Calculated properties

Crystal  Symmetry  Case  Theory  Remark  Result
monoclinic ZnGaInO4  P2/m  Sn–vacancy defect pair (Sn_Ga–V_Zn), net charge -1, row-wise ordering of Ga and Zn atoms  DFT (r2SCAN)  -  Bader charge of one O atom 1.4 Å from the defect center -1.27 e; Bader charge of one O atom 1.6 Å from the defect center -1.27 e; Bader charge of one O atom 2.7 Å from the defect center -1.27 e; mean Bader charge on 2 Ga atoms at 2.8 Å from the defect centre 1.93 e; Bader charge of one O atom 2.8 Å from the defect center -1.30 e; mean Bader charge on 2 Zn atoms at 2.8 Å from the defect centre 1.34 e
baddeleyite-type HfO2  -  Al–Si defect pair (Al_Hf–Si_Hf), defect charge of -1  DFT (r2SCAN)  -  Bader charge of one O atom 0.9 Å from the defect center -1.55 e; Bader charge of one O atom 1.8 Å from the defect center -1.50 e; Bader charge of one O atom 2.3 Å from the defect center -1.44 e; Bader charge of one O atom 2.5 Å from the defect center -1.49 e; Bader charge of one O atom 2.6 Å from the defect center (lower value of the 2 types at that distance) -1.45 e; Bader charge on a single O atom at 2.6 Å from the defect centre, the higher of 2 distinct values there -1.39 e
α-Al2O3  R-3c  Cl–H defect pair (Cl_O–H_i), defect charge of 0  DFT (r2SCAN)  -  Bader charge of one O atom 4.6 Å from the defect center -1.67 e; Bader charge of one O atom 5.4 Å from the defect center -1.67 e
clean anatase TiO2(101)  -  O atom (in Cl3MoO; bonded to Mo, and to Ti of the surface) of reacted MoOCl4 (split into Cl3MoO (on O and Ti) and Cl (on Ti)), θ = 0.86 nm⁻²  r²SCAN on r²SCAN+rVV10 geometries  other products may be lower  Bader charge on O in the ground state -0.81 e; Bader charge on O in the core-hole state, including the charge of the hole -0.57 e; ΔN_Bader of the adsorbate (core-hole state minus ground state, overestimates charge transfer) 0.30
HfSiO4  I41/amd  vacancy of Hf next to a vacancy of O, charge -2, atom: O with 2 Si at 1.65 to 1.76 Å and 1 Hf at 2.31 Å, 4.2 Å from the defect  DFT (r2SCAN)  -  ground-state Bader charge of O -1.61 e; Δq_Bader(O) relative to the pristine bulk -0.13 e
α-cristobalite SiO2(101) with 4.9 single silanols per nm²  -  surface O atom (bonded to Si, and to Al of the adsorbate; 0.3 Å below the adsorbate-free surface's top heavy atom) beside the adsorbed product of the step O-AlMe2* + H → O-AlMe* + CH4 (earlier: AlMe3 monomer binds at O-H and loses Me as CH4), coverage 0.61 per nm²  r²SCAN on r²SCAN+rVV10 geometries  the product may have lower forms  Bader charge on O in the ground state -1.64 e; Bader charge on O in the core-hole state, including the charge of the hole -0.92 e
Si(100)-(2×1):H,OH with one of each on every dimer and all OH along the same edge of the row  -  O atom (in CH2O2; bonded to H and C) of reacted HCOOH (inserted into a surface Si-Si bond), θ = 0.85 nm⁻²  r²SCAN on r²SCAN+rVV10 geometries  other products may be lower  Bader charge on O in the ground state -1.18 e; Bader charge on O in the core-hole state, including the charge of the hole -0.72 e; ΔN_Bader of the adsorbate (core-hole state minus ground state, overestimates charge transfer) 0.26
rutile GeO2  P42/mnm  W on Ge's site, charge +2  DFT (r2SCAN)  -  mean Bader charge on 6 O atoms at 1.9 Å from the defect centre -1.20 e; mean Bader charge on 2 Ge atoms at 3.0 Å from the defect centre 2.59 e; mean Bader charge on 4 O atoms at 3.3 Å from the defect centre -1.29 e; mean Bader charge on 3 O atoms at 3.4 Å from the defect centre -1.28 e